{"compound": "the reaction MoF* + H* → Mo* + HF* on Mo(111)", "method": "r2SCAN+rVV10//rev-vdW-DF2", "remark": "the same calculation in rev-vdW-DF2 missed its lab check; the saddle is only one stage's, and another may be higher; DFT didn't follow the whole path", "activation barrier from the separately adsorbed reactants [eV]": 2.19}
{"compound": "reaction Ru(PhEt)* + O* → Ru(cyclo[C(CHCH3)CHCHCHCHCH])* + OH* on Ru(0001)", "system": "PhEt: ethylbenzene", "method": "rev-vdW-DF2", "remark": "this method missed its lab check; the barrier may be too low, as DFT didn't follow the whole path", "activation barrier from the separately adsorbed reactants [eV]": 1.39}
{"compound": "CCHCH2CHCCH2CH2CO* + O* → CCHCH2CHCCHCH2CO* + OH* step on the (111) surface of Ir", "method": "RPBE//rev-vdW-DF2", "activation barrier from the separately adsorbed reactants [eV]": 1.41}
{"compound": "conversion of surface-bound cyclo[CCCH2CHCHCCH2CH] to cyclo[CCCH2CHCHCCHCH] by O adatoms, with OH* as co-product, on Rh(111)", "method": "optB88-vdW//rev-vdW-DF2", "remark": "the same calculation in rev-vdW-DF2 missed its lab check", "activation barrier from the separately adsorbed reactants [eV]": 1.22}